Calculated properties

1. Sn2Ge3STe4 (space group Cm, no. 8): SOGGA strong-absorption edge at α = 10 × 10⁴ cm⁻¹ 0.942 eV, reflectance (589 nm) 62.43 %, n(589 nm) 4.240, k at 589 nm 4.205, n(193 nm) 1.124, k at 193 nm 1.943
2. LaIn2BiSe4 (space group P2/m, no. 10): HSE06 average volume per atom 31 Å³/atom
3. Ba3Cr2S6 (space group R-3c, no. 167), As-on-S substitution, 1/24 substitution: r2SCAN (remark: not the ground state) energy of substitution 2.4 eV
4. Sr3Mg2Al4 (space group C2/m, no. 12): vdW-DF3-opt1 DOS within ~0.2 eV of EF 0.591 states/eV per atom
5. Cu2MoSe4 (space group P-42m, no. 111): r2SCAN+rVV10 calculated band gap 0.8 eV
6. HfTa2Nb3C6 (space group P3m1, no. 156), P-on-C substitution (site 5 of 6), 1/24 substitution: r2SCAN (remark: doubtful) energy of substitution 1.4 eV
7. rutile RuO2(100) surface, 11.2 Å thick: LDA DOS within ~0.2 eV of EF 0.626 states/eV per atom
8. YAuSi(11-20) surface (space group P6_3mc, no. 186), 6.4 Å thick: optB88-vdW (remark: doubtful) DOS within ~0.2 eV of EF 0.649 states/eV per atom
9. K2CO3 (space group P21/c), neutral O vacancy (site 3 of 3), 24-atom cell: r2SCAN mean radial shift ⟨Δr⟩ of the defect's first neighbours (negative if inward) -0.182 Å, maximum host-atom displacement 0.210 Å
10. CaPb2Te3 (space group P-3m1): SOGGA calculated direct band gap 0.988 eV
11. Hf2WTiO8 (space group Immm, no. 71): PBEsol DOS within ~0.4 eV of EF 0.467 states/eV per atom, spin polarization around the Fermi energy 55.09 %, Hill shear modulus 88.99 GPa, E_VRH 236.2 GPa, maximum atom-resolved spin moment 0.767 Bohr magnetons, isotropic Poisson ratio (VRH) 0.327
12. Zr2SiGeO8 (space group I-4m2, no. 119): HSE06 calculated band gap 6.5 eV
13. ordered YGa1.5Al1.5(0001) surface (space group R-3m, no. 166), 9.3 Å thick: r2SCAN WF 3.6 eV
14. CrTiWN3 (space group P3m1), Ni substituting for Cr, 1 in 4: LDA DOS within ~0.4 eV of EF 0.577 states/eV per atom
15. SnGe2 (space group I41/amd), (101) surface, 8.2 Å film, hydrogen-capped: HSE06 calculated direct band gap 1.099 eV
16. RuPt2CuAl8 (space group P422, no. 89), Co-on-Pt substitution (next to 8 Al and 2 Cu), 1/8 substitution: GAM (remark: doubtful: the cells may differ in a second way, such as a distortion that only some of them made, so their differences needn't come from the stated change) DOS within ~0.4 eV of EF 0.402 states/eV per atom